1. Si3Ge (space group P-4m2) in which Sb replaces 2.08% of the Si atoms (7.5×10²⁰ cm⁻³), ordered alloy, periodic array of neutral dopants, site beside 2 Si and 2 Ge, at the undoped r2SCAN lattice, site symmetry mm2, no spin-orbit coupling: HSE06 on r2SCAN geometries (remark: this method missed its lab check; another form is close in energy, and other methods may prefer it; the sampled k-points may miss some valleys) optical effective mass (undoped host with as many electrons in jellium) 0.428 m_e, unscreened plasma energy (undoped host with as many electrons in jellium) 1.56 eV
2. 4H-SiC (space group P6₃mc) with 0.781% of the Si atoms replaced by As (3.8×10²⁰ cm⁻³), neutral dopant in a periodic supercell, quasi-cubic site with 4 C neighbors, undoped r2SCAN lattice parameters, 3m site symmetry, without SOC: TASK on r2SCAN geometries (remark: the same calculation in HSE06 missed its lab check; another form is close in energy, and other methods may prefer it) optical effective mass (undoped host with as many electrons in rigid bands) 0.391 m_e, unscreened plasma energy (undoped host with as many electrons in rigid bands) 1.15 eV
3. 2H-WS2 (P63/mmc) with P on 2.08% of the S sites (7.7×10²⁰ cm⁻³), bulk layered crystal, periodic array of neutral dopants, at the undoped r2SCAN+rVV10 lattice, no spin-orbit coupling: TASK on r2SCAN+rVV10 geometries (remark: the same calculation in HSE06 missed its lab check) optical effective mass (undoped host with as many holes in rigid bands) 0.760 m_e, unscreened plasma energy (undoped host with as many holes in rigid bands) 1.18 eV
4. Ga-substituted SiGe (F-43m, 3.7% Ga occupancy on the Si site, 8.7×10²⁰ cm⁻³), chemically ordered alloy, periodic neutral impurities, r2SCAN lattice of the undoped host, spin-orbit coupling neglected: HSE06 on r2SCAN geometries (remark: this method missed its lab check) optical effective mass (undoped host with as many holes in rigid bands) 0.329 m_e, unscreened plasma energy (undoped host with as many holes in rigid bands) 1.91 eV